Calculated properties

CaPbSe2 (space group R-3m) / HSE06 / assured complexity factor of the holes in HSE06 0.9 / assured density-of-states mass of the holes in HSE06 0.25 mₑ / complexity factor of the electrons in HSE06 1.1 / electron mass in HSE06, in the lightest direction 0.18 mₑ / electron mass in HSE06, in the heaviest direction 0.76 mₑ / least vertical distance from the electrons' band to the next, near its edge, in HSE06 1.36 eV
alpha-NaFeO2-type KBiSe2 / HSE06 / assured complexity factor of the holes in HSE06 19.1 / assured density-of-states mass of the holes in HSE06 10.30 mₑ / complexity factor of the electrons in HSE06 1.6 / electron mass in HSE06, in the lightest direction 0.17 mₑ / electron mass in HSE06, in the heaviest direction 1.52 mₑ / least vertical distance from the electrons' band to the next, near its edge, in HSE06 1.71 eV
Zn2SnP2Te (space group I-4m2) / HSE06 / assured complexity factor of the holes in HSE06 0.8 / assured density-of-states mass of the holes in HSE06 0.30 mₑ / complexity factor of the electrons in HSE06 1 / electron mass in HSE06, in the lightest direction 0.15 mₑ / electron mass in HSE06, in the heaviest direction 0.19 mₑ / least vertical distance from the electrons' band to the next, near its edge, in HSE06 0.38 eV
Zn2SnAs2I2 (space group P-4m2) / HSE06 / assured complexity factor of the holes in HSE06 0.8 / assured density-of-states mass of the holes in HSE06 0.70 mₑ / complexity factor of the electrons in HSE06 0.9 / electron mass in HSE06, in the lightest direction 0.19 mₑ / electron mass in HSE06, in the heaviest direction 0.25 mₑ / least vertical distance from the electrons' band to the next, near its edge, in HSE06 0.35 eV
LiZnInAsP (space group Pmm2) / HSE06 / assured complexity factor of the holes in HSE06 1.5 / assured density-of-states mass of the holes in HSE06 0.40 mₑ / complexity factor of the electrons in HSE06 0.9 / electron mass in HSE06, in the lightest direction 0.10 mₑ / electron mass in HSE06, in the heaviest direction 0.10 mₑ / least vertical distance from the electrons' band to the next, near its edge, in HSE06 0.61 eV
chalcopyrite ZnSiP2 / HSE06 / assured complexity factor of the holes in HSE06 1.1 / assured density-of-states mass of the holes in HSE06 0.51 mₑ / complexity factor of the electrons in HSE06 1.4 / electron mass in HSE06, in the lightest direction 0.27 mₑ / electron mass in HSE06, in the heaviest direction 0.79 mₑ / least vertical distance from the electrons' band to the next, near its edge, in HSE06 0.44 eV